Computed values

When CLuMoS in Pmmn is calculated with DFT (PBE), the net spin moment is 0.0 Bohr magnetons per atom.
We ran DFT (r2SCAN) on BaCdS4Si in I-4 and found that its net spin moment is 0.0 Bohr magnetons per atom.
When F6Li2Ni in P42/mnm is calculated with r2SCAN+rVV10, the net spin moment is 0.0 Bohr magnetons per atom.
When IrPtSbTe2 in Pna21 is calculated with r2SCAN+rVV10, the net spin moment is 0.0 Bohr magnetons per atom.
We ran hybrid DFT (HSE06) on Be3ClFH4 in P1 and found that its net spin moment is 0.0 Bohr magnetons per atom.
We ran DFT (r2SCAN) on B2BeW2 in P4/mbm and found that its net spin moment is 0.0 Bohr magnetons per atom.
When FeO6TeV in Pm is calculated with DFT (PBE), the net spin moment is 0.0 Bohr magnetons per atom.
When Br6MnNiRb2 in P4/mbm is calculated with r2SCAN+U+rVV10, the net spin moment is 0.0 Bohr magnetons per atom.
When Cs2CeAt6 in C2/m is calculated with r2SCAN+rVV10, the net spin moment is 0.0 Bohr magnetons per atom.
We ran r2SCAN+rVV10 on BeF6Pd in P4/n and found that its net spin moment is 0.0 Bohr magnetons per atom.
We ran r2SCAN+U on CrMgO2 in C2/m and found that its net spin moment is 0.0 Bohr magnetons per atom.
When Li2Mg5Ni3O10 in P-1 is calculated with DFT (r2SCAN), the net spin moment is 0.0 Bohr magnetons per atom.
We ran r2SCAN+rVV10 on LuPb2S4Tl in Cmmm and found that its net spin moment is 0.0 Bohr magnetons per atom.
We ran DFT (r2SCAN) on AcCaF5 in P4/mmm and found that its net spin moment is 0.0 Bohr magnetons per atom.
When PaPtSn in F-43m is calculated with DFT (r2SCAN), the net spin moment is 0.3 Bohr magnetons per atom.
We ran DFT (r2SCAN) on Ga3Gd6Pd in C2/m and found that its net spin moment is 4.9 Bohr magnetons per atom.
We ran r2SCAN+U on CrF6Ni in Pn-3 (remark: the magnetic order is undecided) and found that its net spin moment is 0.0 Bohr magnetons per atom.
We ran r2SCAN+rVV10 on O4TaTi in C2/m and found that its net spin moment is 0.2 Bohr magnetons per atom.
We ran DFT (r2SCAN) on Li2SnF6 (lithium hexafluorostannate) in Fddd and found that its net spin moment is 0.0 Bohr magnetons per atom.
When ordered ZrI0.5Br1.5 in P21/m is calculated with r2SCAN+rVV10, the net spin moment is 0.0 Bohr magnetons per atom.
We ran vdW-DF3-opt2 on YOCl in R-3m and found that its net spin moment is 0.0 Bohr magnetons per atom.
When Cr2MnSe4 in C2/m is calculated with r2SCAN+rVV10, the net spin moment is 0.0 Bohr magnetons per atom.
We ran r2SCAN+U on FeO (iron monoxide) in Pm-3n and found that its net spin moment is 0.0 Bohr magnetons per atom.
When CsHSO4 (caesium hydrogen sulphate) in P21 is calculated with DFT (r2SCAN), the net spin moment is 0.0 Bohr magnetons per atom.
We ran DFT (r2SCAN) on Ag2BaSe4Sn in I222 and found that its net spin moment is 0.0 Bohr magnetons per atom.
When LiBePO4 (lithium beryllium phosphate) in P21/c is calculated with DFT (r2SCAN), the net spin moment is 0.0 Bohr magnetons per atom.
When (CH4O)(Cl2) in P21 is calculated with DFT (r2SCAN), the net spin moment is 0.0 Bohr magnetons per atom.
We ran r2SCAN+rVV10 on RbMnScSe3 in Cmcm and found that its net spin moment is 0.0 Bohr magnetons per atom.
When BaCoS2 in P21/m is calculated with r2SCAN+rVV10, the net spin moment is 0.0 Bohr magnetons per atom.
When KFe2Se2 in C2/m is calculated with DFT (r2SCAN), the net spin moment is 0.0 Bohr magnetons per atom.
We ran DFT (PBE) on B8Mn7 in Cm and found that its net spin moment is 0.6 Bohr magnetons per atom.
We ran DFT (r2SCAN) on Lu4W3Mo3O24 in P21212 and found that its net spin moment is 0.0 Bohr magnetons per atom.